DFT (PBEsol) gives L11 PdPt a near-Fermi-level density of states (DOS, window half-width ≈ 0.2 eV) of 1.883 states/eV per atom, an average vF of 3.484 10⁵ m/s, a polarization-averaged intraband plasma energy of 7.755 eV, an ab-plane unscreened plasma frequency of 7.957 eV, a Drude plasma frequency for light polarized along c of 7.336 eV and a bulk resistivity × MFP, directional mean of 4.168 10⁻¹⁶ Ω m².
HSE06 hybrid DFT gives TiHfZr2 (space group P4/mmm) a near-Fermi-level density of states (DOS, window half-width ≈ 0.2 eV) of 1.212 states/eV per atom and an average vF of 4.241 10⁵ m/s.
AM05 predicts that VTa2W3 (space group P4/mmm) has a near-Fermi-level density of states (DOS, window half-width ≈ 0.2 eV) of 0.802 states/eV per atom.
AM05 gives BaCdAu2Ga (space group I-4m2) a near-Fermi-level density of states (DOS, window half-width ≈ 0.2 eV) of 0.526 states/eV per atom.
DFT (PBEsol) predicts that AgF2 (space group P21/c) (+1% (001) biaxial strain, out-of-plane dimension fixed) has a near-Fermi-level density of states (DOS, window half-width ≈ 0.2 eV) of 0.431 states/eV per atom, a strain-induced change in total energy of 1.064 meV per atom and a mean biaxial stress (tension positive) of 1.132 GPa.
DFT (PBEsol) gives ZrAgPdAl (space group F-43m) a near-Fermi-level density of states (DOS, window half-width ≈ 0.2 eV) of 0.408 states/eV per atom, an average vF of 4.730 10⁵ m/s, a VRH shear modulus G of 26.14 GPa, an isotropic Young's modulus in the Voigt–Reuss–Hill (VRH) scheme of 74.04 GPa, a polarization-averaged intraband plasma energy of 3.851 eV and a bulk resistivity × MFP, directional mean of 16.98 10⁻¹⁶ Ω m².
MS-B86bl gives ordered Sr0.5Ca0.5IrFeSi2 (space group C222) a near-Fermi-level density of states (DOS, window half-width ≈ 0.2 eV) of 0.598 states/eV per atom.
rev-vdW-DF2 gives Ti2GaN (space group R-3m) (at 5 GPa) a near-Fermi-level density of states (DOS, window half-width ≈ 0.2 eV) of 0.402 states/eV per atom and an average vF of 3.413 10⁵ m/s.
r2SCAN meta-GGA predicts that Cu4As (space group I4/m) (+1.2% uniaxial strain along [110]) has a near-Fermi-level density of states (DOS, window half-width ≈ 0.2 eV) of 0.289 states/eV per atom, a strain-induced change in total energy of 0.523 meV per atom and a σ (uniaxial, tension positive) of 1.054 GPa.
DFT (PBEsol) gives Co2PtNi2 (space group C2/m) a near-Fermi-level density of states (DOS, window half-width ≈ 0.2 eV) of 1.158 states/eV per atom, a spin polarisation in the vicinity of the Fermi level of -69.38 % and a largest local spin magnetic moment μ_spin of 1.756 μ_B.
MS1 gives HfTiMoPd (space group F-43m) a near-Fermi-level density of states (DOS, window half-width ≈ 0.2 eV) of 0.398 states/eV per atom and an average vF of 3.900 10⁵ m/s.
HSE06 hybrid DFT predicts that Ni2B (space group I4/mcm) (at 3 GPa) has a near-Fermi-level density of states (DOS, window half-width ≈ 0.2 eV) of 0.371 states/eV per atom.
TM gives HfNbW2C4 (space group Cmmm) a near-Fermi-level density of states (DOS, window half-width ≈ 0.2 eV) of 0.340 states/eV per atom.
rMS-RPBEl gives Cr3Si-type Ti3Hg a near-Fermi-level density of states (DOS, window half-width ≈ 0.2 eV) of 0.836 states/eV per atom.
DFT (PBEsol) predicts that ordered Be2Zr0.5Ti0.5 (space group Immm) (-0.5% biaxial strain parallel to (001)) has a near-Fermi-level density of states (DOS, window half-width ≈ 0.2 eV) of 0.536 states/eV per atom, a strain-induced change in total energy of 0.513 meV per atom and a mean biaxial stress (tension positive) of -1.455 GPa.
optB86b-vdW gives Hf3TaN3 (space group R3m) (on the lattice of Hf3ZrN3) a near-Fermi-level density of states (DOS, window half-width ≈ 0.2 eV) of 0.458 states/eV per atom.